Calculated properties

Task: estimate the r2SCAN result for a Si(Ni) center in cubic NiAl (space group Pm-3m) (remark: not checked against measurements).
Answer: defect formation energy relative to the lowest-energy Si site at the Ni-rich limit where a native defect becomes spontaneous 2.96 eV, defect formation energy relative to the lowest-energy Si site at the Al-rich limit where a native defect becomes spontaneous 0.90 eV and defect formation energy relative to the lowest-energy Si site, with chemical potentials halfway between their extremes 1.93 eV

Q: What does PBEsol give for a Si(Al) center in monoclinic CuAl (space group C2/m) (4i Wyckoff site of Al, closest atom Cu at a distance of 2.50 Å, unit cell with β = 125°) (remark: not checked against measurements)?
A: The defect formation energy relative to the lowest-energy Si site at the Cu-rich limit where a native defect becomes spontaneous is 0.14 eV, the defect formation energy relative to the lowest-energy Si site at the Al-rich limit where a native defect becomes spontaneous is 0.29 eV and the defect formation energy relative to the lowest-energy Si site, with chemical potentials halfway between their extremes is 0.14 eV.